When the La–W complex (LaHf–WHf) in monoclinic hafnia (P2₁/c) (charge +2, spin 1/2, about C1 symmetry, nucleus: Hf with 7 O at 2.01 to 2.56 Å, 2.56 Å from the atom with the most spin) is calculated with hybrid DFT (HSE06) (remark: the isotropic part lacks core polarization), the A_iso(¹⁷⁷Hf) is -20.4 MHz and the ¹⁷⁷Hf anisotropic hyperfine parameter b (A∥ = a + 2b) is -0.89 MHz.